Within DD-PBE0 on HSE06 geometries, Hf on La's site next to a vacancy of La in hexagonal La2O3 [P-3m1] (charge -3, spin 1/2, about C1 symmetry, nucleus: La with 7 O at 2.32 to 2.76 Å, 6.77 Å from the atom with the most spin) (remark: not fully relaxed; probably depends on the cell's size; the isotropic part lacks core polarization) is found to have an isotropic HFCC for lanthanum-139 of 22.0 MHz and a b(¹³⁹La) (A∥ = a_iso + 2b) of -0.38 MHz.
Within r²SCAN on HSE06 geometries, the complex formed by an Al-for-Si substitution and a B-for-Si substitution in 4H-SiC [P6₃mc] (4H polytype, charge -1, spin 1/2, on the hexagonal site of Si and the quasi-cubic site of Si, about Cs symmetry, nucleus: B with 3 C at 1.60 to 1.66 Å, part of the defect, 2.5 Å from the atom with the most spin) is found to have a CQ(¹¹B) of 3.76 MHz and a spin density integrated over the atom's Voronoi cell of 0.000 electrons.
A surface In atom (bonded to 5 O, and to O of the adsorbate; 1.6 Å below the adsorbate-free surface's top heavy atom) beside reacted acetylacetone (enol) (split into C5H7O2 (on In) and H (on O)) on bixbyite In₂O₃(111) fluorinated to 3.4 bridge-bonded F atoms nm⁻² (θ = 0.56 nm⁻²) was studied in r²SCAN+rVV10 (remark: other products may be lower), where its minimum bond distance r_min(In–O) equals 2.11 Å, its largest bond length d(In–O) equals 2.28 Å and its In–O bond length to the adsorbate equals 2.21 Å.
Within hybrid DFT (HSE06), substitutional Pd in Si is found to have a ZPL position for electron capture by a center of charge +1 of 0.77 eV.
Within PBEsol + Landauer transport, W at the Σ7 (321) symmetric tilt boundary with a [-111] tilt axis in fcc rhodium (solute in place of Rh, solute density per area 1.23 nm⁻²) (remark: the same calculation in r2SCAN missed its lab check on pure metals' clean boundaries; the solute hardly binds there; the solute's site lies off the boundary plane; may not be converged) is found to have a RA_doped − RA_clean of 0.051 fΩ m², a Sharvin-corrected specific resistance of 0.558 fΩ m², a 1 − T̄ (T̄ = mean electron transmission probability) of 56.2 % and an area-normalized Landauer conductance of 1.007 ×10¹⁵ S/m².
Within DFT (r2SCAN), cubic Ru [Fm-3m] (under (111)[11-2] shear, all other stress components relaxed) (remark: not checked against measurements; approximate; only a few wavevectors were tested) is found to have a soft-phonon-limited theoretical strength (true stress) of 14.3 GPa and an engineering shear strain at the onset of instability of 9.6 %.
The complex formed by a Li-for-Zn substitution and a N-for-O substitution in monoclinic Ga1 In1 O4 Zn1 [P2/m] (cations ordered, O site, first shell of 2 Ga + 2 Zn with mean distance 2.03 Å, m_tot = 1 μB at q = +3 and 2 μB at q = +2, metastable (not lowest-energy) state at q = +3) was studied in hybrid DFT (HSE06) (remark: it has rearranged away from the named sites; one charge is never the lowest (negative U); one charge would lose its carrier to a band), where its ΔQ (+3/+2) equals 3.27 amu^½ Å and its ΔR_max between charge states +3 and +2 equals 0.29 Å.
the first transition state encountered when aqueous F⁻ breaks the Sc-N bond of Sc(OH)F(H₂O)-NHSc(OH)₂(H₂O) (a cluster representing ScN) (3 further explicit waters, etchant at 1 mol/L, a path on which the metal first binds the new group; at this point: Sc-F forms) was studied in B3LYP-D4/C-PCM, where its Sc-N bond distance (bond to the leaving group) equals 2.206 Å, its imaginary frequency (absolute value) equals 120 cm⁻¹, its Sc-F distance (forming bond) equals 2.650 Å and its ∠(incoming group···central atom–leaving group) equals 99 °.
An O atom (neighbours Ga at 1.85 Å (which has 4 O), Ga at 1.85 Å (4 O), Ga at 1.92 Å (5 O)) in amorphous In-Ga-Zn-O (In:Ga:Zn = 1:4:1) (pristine, quenched model 1, 1 eV broadening, energies calibrated against the measured ZnO peak) was studied in r²SCAN with a full core hole (remark: such values missed their lab check; a learned potential made the glass), where its O K-edge absorption onset at a cross section of 0.25 Mb equals 533.35 eV, its absorption-weighted mean photon energy ⟨E⟩ at the O K edge from 528 to 548 eV equals 538.88 eV and its oxygen K-shell absorption peak energy Ep (only peak) equals 536.7 eV.
Within DFT (r2SCAN), a Rh-for-Ca substitution in fluorite CaF₂ is found to have a dNN(Rh–Ca) at q = -5 of 2.58 Å and a displacement of Rh from the lattice site in charge state -5 of 1.26 Å.
the reaction Si3H8* → SiH3SiHSiH3* + H* on Co/Si-terminated CoSi(100) precovered with 8.5 Cl per nm² (1.17 nm² cell) was studied in RPBE//rev-vdW-DF2 (remark: not checked against measurements; the surface itself rearranges; it may split as it lands; the layer rearranges into a higher form than its reference, and a lower one may exist), where its reaction energy E_rxn, non-interacting separate adsorbates equals 1.88 eV.
A Mn-for-Si substitution in cubic Ni3 Si1 [Pm-3m] was studied in DFT (r2SCAN) (remark: not checked against measurements), where its Mn impurity formation energy, referenced to bulk Mn and bulk Si equals 1.39 eV.
ZrO₂:Ga (Pca2₁, 6.25% cation-site substitution, 1.56% of O sites vacant for charge balance) (film orientation (111), biaxial strain -1%, one Zr₃₀Ga₂O₆₃ SQS, switching path: uniform, polar ↔ spacer layer swap) was studied in r²SCAN+rVV10 (remark: the polar phase is strongly distorted), where its average anion displacement during polarization switching, measured against the cations equals 0.410 Å and its path-averaged effective charge of an anion equals -1.97 e.
Within PBEsol on HSE06 geometries, Ta on Ge's site in diamond-cubic Ge [Fd-3m] (at the measured lattice, charge -1, spin 1, about Td symmetry, nucleus: Ge with 4 Ge at 2.44 to 2.45 Å, 4.03 Å from the atom with the most spin, mean of 12 alike) is found to have a spin density integrated over the atom's Voronoi cell of 0.018 electrons.
An O atom (bonded to 1 In, 1 Ga and 1 Zn; 2.97 Å from the defect) at an O vacancy holding one H (charge -1; as H on metal; the missing O was bonded to 2 In, 1 Ga and 1 Zn; nearest metals Ga at 2.1 Å, In at 2.2 Å, Zn at 2.2 Å, In at 2.4 Å and Zn at 3.2 Å) in amorphous In-Ga-Zn oxide (In:Ga:Zn = 1:3:2) was studied in DFT (r2SCAN) (remark: such values missed their lab check; a learned potential made the glass; it may ionize in a larger cell; metals trap two of the electrons, and in HSE06 such forms are almost never as stable as charge +1), where its nuclear quadrupole coupling constant C_Q of ¹⁷O equals 4.53 MHz and its asymmetry parameter of the nuclear quadrupole interaction equals 0.51.
gaseous IrO(Me-amd)(CO) (Me-amd: N,N'-dimethylacetamidinate) was studied in PW6B95-D3(BJ)//ωB97X-D3(BJ) (remark: the singlet is spin-contaminated, so the true gap may be twice this; strong spin-orbit coupling is left out), where its ΔE(triplet → singlet) equals 25.3 kJ mol⁻¹.